First-principles data

With DFT (PBEsol), we obtain for a neutral phosphorus-site vacancy (site 1 of 2) in ordered GaP0.75Sb0.25 (I-42m) (32-atom cell, from the pure elements) an E_form of 3.00 eV.